compound, symmetry, system, functional, remark, result
Mg2Mo4NiRh5, #139, +1% (001) biaxial strain, PET-OMat-S (machine-learned potential), -, average volume per atom 14.8 Å³/atom
Al4N2PAs, #160, +1.2% (11-20) biaxial strain, PET-OMat-S (machine-learned potential), -, E_strained − E_unstrained 3.240 meV atom⁻¹; mean in-plane stress σ_∥ (positive = tensile) 2.693 GPa
CoNi5Si3, #38, -, r2SCAN, -, average volume per atom 10.6 Å³/atom
NbNi4, #166, -, PET-OMat-S (machine-learned potential), -, average volume per atom 12.5 Å³/atom
Sn2Ge2C3, #160, -, WC, -, electronic DOS in a window of about ±0.4 eV centered on the Fermi energy 0.232 states/eV per atom
Ag2CdSTe, #156, -, BEEF-vdW, -, elastic stiffness c11 54.38 GPa; elastic stiffness c12 49.97 GPa; elastic stiffness c13 32.68 GPa; elastic stiffness c33 57.90 GPa; elastic stiffness c44 3.02 GPa
NaInAs, #2, -, PET-OMAD-S (machine-learned potential), -, VRH shear modulus G 13.78 GPa; isotropic Young's modulus in the Voigt–Reuss–Hill (VRH) scheme 35.94 GPa; Poisson's ratio (Voigt–Reuss–Hill average) 0.303; aggregate compressional wave velocity V_P 3.199 km s⁻¹; transverse acoustic velocity v_T in polycrystalline form 1.699 km s⁻¹; Debye temperature Θ_D from the average sound velocity 194.2 K
TiCu2Al, #123, -, r2SCAN, without LO-TO splitting, ω_max(Γ) 293 cm-1
Co2TaAl, P4/mmm, on the lattice of Ti2TaAl, r2SCAN, -, ⟨d_NN⟩ 2.774 Å; mean Co-site bond distance (CN = 14) 2.989 Å
Ga2Al2PAs3, P3m1, -1% uniaxial strain along [0001], HSE06, -, conduction-band effective mass 0.16 m_e
PdAg2Cu3Sn6, P3m1, -, r2SCAN, -, mass density 8.334 g/cm³; ⟨d_NN⟩ 2.661 Å; length of lattice vector a 4.188 Å; c-axis length 16.07 Å; mean Pd-site bond distance (CN = 8) 2.737 Å
NbW3Se6Te2, #187, +0.8% uniaxial strain parallel to [1-100], r2SCAN+D3(BJ), -, average volume per atom 22.0 Å³/atom